Computed values

SnSSe/ZrS2 stack with the upper layer slid 7/12 of the long diagonal away from AbC CaB stacking, SnSSe uppermost in Se-Sn-S order from the bottom, commensurate cell strained to a common lattice, A/B/C lettering from the lowest plane up, upper case for anions, AbC AbC at a shift of 1/3
functional: r2SCAN+rVV10
remark: not checked against measurements
relative stacking energy (AbC AbC taken as zero): 17.37 meV per unit cell
interlayer spacing d (between the facing atomic planes): 3.214 Å
electrostatic potential difference (vacuum above minus vacuum below): -301.3 mV

parallel bilayer of CdCl2 with its upper layer shifted 7/12 of the cell's long diagonal from AbC CaB stacking, stacking written bottom to top (capitals = anions), AbC AbC at 1/3
functional: r2SCAN+rVV10
remark: not checked against measurements
relative stacking energy (AbC AbC taken as zero): 5.46 meV per unit cell
interlayer spacing d (between the facing atomic planes): 3.052 Å

AbC BcA-stacked parallel bilayer of CdI2-structured ZnCl2 on HfS2, stacking listed bottom to top, anions in uppercase, layers strained to a common in-plane lattice constant
functional: DFT (LDA)
remark: not checked against measurements
relative stacking energy (AbC AbC taken as zero): 12.64 meV per unit cell
interlayer spacing d (between the facing atomic planes): 2.994 Å
electrostatic potential difference (vacuum above minus vacuum below): 60.5 mV
interlayer shear mode (SM) frequency for rigid layers: 13.1 cm⁻¹
out-of-plane rigid-layer mode frequency: 34.1 cm⁻¹

a parallel bilayer of MgCl2 on HfS2 in AbC BcA stacking, sites lettered from the bottom, anions in capitals, strained to a common lattice
functional: DFT (LDA)
remark: not checked against measurements
relative stacking energy (AbC AbC taken as zero): 10.98 meV per unit cell
interlayer spacing d (between the facing atomic planes): 3.015 Å
electrostatic potential difference (vacuum above minus vacuum below): 67.4 mV
interlayer shear mode (SM) frequency for rigid layers: 14.5 cm⁻¹
out-of-plane rigid-layer mode frequency: 37.9 cm⁻¹

bilayer of BiTeBr (Te-Bi-Br from the bottom) in AbC CaB stacking, sites labeled bottom to top, uppercase for anions and lowercase for cations
functional: optB86b-vdW
remark: not checked against measurements; sensitive to the choice of valence shells
relative stacking energy (AbC AbC taken as zero): 93.20 meV per unit cell
interlayer spacing d (between the facing atomic planes): 3.839 Å

AbC BcA-stacked parallel MgCl2 bilayer, sites labeled bottom to top, uppercase for anions and lowercase for cations
functional: HSE06-D3(BJ) on r2SCAN+rVV10 geometries
remark: not checked against measurements; sensitive to the layer spacing, which this method didn't relax
relative stacking energy (AbC AbC taken as zero): 0.87 meV per unit cell